Task: estimate the rev-vdW-DF2 result for trigonal Zn3SiS2F6 in P-3m1, trigonal.
Answer: formation energy -2.0 eV atom⁻¹

Q: What does BEEF-vdW give for RuIrNi3Al5 in P-1 (P-1 order with 67% unlike pairs) (remark: doubtful: it includes the strain energy of another functional's geometry)?
A: The formation energy is -0.5 eV atom⁻¹.